Computed values

orthorhombic Y₃Tl₅ [Cmcm, No. 63], r2SCAN structure, axes b < a < c | DFT-PBEsol | Fermi velocity averaged over the Fermi surface: 4.60 ×10⁵ m/s
gas-phase reaction CuCp(vtms) → CuCp + SiMe3(vinyl), vtms: vinyltrimethylsilane | a collision-limit estimate on r2SCAN-D4//PBE0-D3(BJ) (remark: not checked against measurements) | maximum possible log10 k∞ at 200 °C, k∞ in s⁻¹: -6.8 | maximum possible log10 k∞ at 300 °C, k∞ in s⁻¹: -2.3 | maximum possible log10 k∞ at 400 °C, k∞ in s⁻¹: 0.9
polar orthorhombic (Pca21) Hf0.5Zr0.5O2 with Y on 6.25% of the cation sites and compensating vacancies on 1.56% of the O sites, (001) film at +1% biaxial strain, one quasi-random Hf15Zr15Y2O63 cell, uniform polarization reversal with the polar and spacer layers swapping roles | DFT-r2SCAN (remark: the same calculation in r2SCAN+rVV10 missed its lab check; real films switch at far lower fields) | intrinsic coercive field from the maximum slope of the switching path, forward: 17.3 MV/cm | intrinsic coercive field for backward switching, from the steepest slope of the energy path: 22.4 MV/cm
gas-phase reaction SbCl2(NEtMe) → SbCl2 + NEtMe | a collision-limit estimate on PBE0-D3(BJ) (remark: not checked against measurements) | maximum possible log10 k∞ at 200 °C, k∞ in s⁻¹: -5.0 | maximum possible log10 k∞ at 300 °C, k∞ in s⁻¹: -0.7 | maximum possible log10 k∞ at 400 °C, k∞ in s⁻¹: 2.3
gas-phase reaction Co(CO)2(NO)(PMe3) → Co(CO)2(NO) + PMe3 | r2SCAN-D4//PBE0-D3(BJ) (remark: this method missed its lab check; the functionals disagree widely; the program warned about an electronic state) | enthalpy of bond dissociation at 298 K: 211.7 kJ/mol
diamond cubic Si [Fd-3m], interstitial Ti, in its lowest form at each charge | DFT-r2SCAN | lowest of the three principal elastic dipole components, charge +2, Fermi level pinned to the VBM (positive = lattice dilation): 6.2 eV | middle principal elastic dipole moment at charge +2, Fermi level at VBM (sign convention: positive expands the crystal): 6.2 eV | P_max(q = +2, E_F = E_VBM), largest eigenvalue of the elastic dipole tensor (positive = expansion): 6.5 eV
W at the (10-13)[1-210] symmetric tilt grain boundary in hcp Ru, one solute atom per 0.67 nm² | DFT-PBEsol (remark: only its sign in r2SCAN was checked against measurements) | change in ideal work of separation per segregant atom, Rice-Wang thermodynamic model, segregant at its most favourable site on either fracture surface (negative if embrittling): 0.05 eV
BaTiO₃ perovskite, (001) film at 0% biaxial strain, space group R3m, pseudocubic axes a ≤ b | DFT (LDA) (remark: not checked against measurements; the cell is polar, so this may be a frozen ferroelectric's response) | ionic polarisation using formal charges: 17.6 μC/cm²
amorphous InGaZnO₄ (a-InGaZnO₄), O atom (bonded to 1 In and 3 Zn; 3.94 Å from the defect) at an O vacancy holding two H (charge 0; as two H on metals; the missing O was bonded to 1 In, 1 Ga and 1 Zn; nearest metals Ga at 1.8 Å, Zn at 2.2 Å, In at 2.3 Å, Zn at 2.8 Å and Ga at 3.6 Å) | DFT-r2SCAN (remark: not checked against measurements; a learned potential made the glass; includes a lasting rearrangement of the glass; with the core hole its sign may differ) | initial-state ΔBE(O 1s) vs. the O mean in the defect-free film: -0.31 eV | initial-state ΔBE(O 1s) vs. the same atom without the defect: 0.16 eV
the gas-phase ion-pair formation e⁻ + SiFBr → SiBr⁺ + F⁻ + e⁻ | ωB97M-V//ωB97X-D3(BJ) (remark: not checked against measurements) | 0 K thermochemical threshold energy: 10.10 eV
ZrO₂ with the monoclinic P21/c structure and dual cation substitution by Sc (12.5%) and Ta (12.5%), stress-free, one quasi-random Zr24Sc4Ta4O64 cell | HSE06 on r2SCAN+rVV10 geometries (remark: not checked against measurements) | energy relative to the polar o-phase (Pca2_1): -62.7 meV per formula unit
(0001) LaF₃ surface, ligand transfer F* + AlCl(CH3)2 → CH3* + AlFCl(CH3), which hands CH3 to a top La atom (originally bonded to 9 F), 1.33 nm² cell | rev-vdW-DF2//r2SCAN+rVV10 (remark: r2SCAN+rVV10 missed its lab check on barriers; a higher saddle may lie on the way; a lower path may exist) | intrinsic barrier from the adsorbed state: 2.19 eV | relative energy of the transition state, with the separated reactants as zero: 0.56 eV | energy barrier of the back reaction from an intermediate: 0.29 eV | overall activation energy with desorption included, taken as the largest climb from any state to a later one: 2.66 eV